formula; symmetry; system; method; result; experiment
Al2BaS4; No. 97; -; HSE06; computed smallest direct gap 4.952 eV; Al2BaS4 (cubic, Pa-3): band gap 4.1 eV
Hg3Cd3SSe5; No. 156; -; M06-SX; "computed smallest direct gap 0.732 eV; directionally averaged hole effective mass (harmonic mean) 0.180 m0"; -
NaClF; No. 139; biaxial ε∥ = +0.8%, (110) plane; SCAN0; computed smallest direct gap 4.782 eV; -
Sn2Cd2MgO5; No. 8; -; HISS; "computed smallest direct gap 2.678 eV; directionally averaged hole effective mass (harmonic mean) 1.105 m0"; -
GaHgCdCuSe4; No. 82; -; mBJ; computed smallest direct gap 0.654 eV; -
C6H8I4Hg2N2; No. 2; pressure: 2 GPa; HSE12; computed smallest direct gap 3.114 eV; -
C2H4N4; No. 14; pressure: 0.5 GPa; HSEsol; "computed smallest direct gap 6.123 eV; directionally averaged hole effective mass (harmonic mean) 4.677 m0"; -
Ga3InP3As; No. 160; -; PBEsol; computed smallest direct gap 0.295 eV; -
ZnTl3AsSe4; P1; -; MS2; computed smallest direct gap 0.343 eV; -
Lu6TeO12; No. 148; in the unit cell of Sc6TeO12; SOGGA11-X; computed smallest direct gap 7.602 eV; -
NiPtTi2Si2; No. 160; uniaxial strain ε = +1.2% along [11-20]; HSE06; "computed smallest direct gap 1.770 eV; median photon energy hν for optical transitions 3.483 eV"; -
RbSeO4F; No. 2; -; HSE06; computed smallest direct gap 5.314 eV; -
LiNbRhIn; F-43m; -; HSE06; "computed smallest direct gap 1.456 eV; shear modulus (VRH average) 74.15 GPa; Hill-averaged Young's modulus 191.9 GPa; elastic tensor component C11 224.3 GPa; elastic tensor component C12 120.7 GPa; elastic tensor component C44 94.26 GPa"; -
CoKCs2C6N6; No. 225; -; HSE06; computed smallest direct gap 6.924 eV; -
MgHg3S2Se2; R3m; -1% biaxial strain in the (0001) plane; HSE06; computed smallest direct gap 0.511 eV; -
NaAlSe2; I-42d; -; evGW@r²SCAN; computed smallest direct gap 4.794 eV; -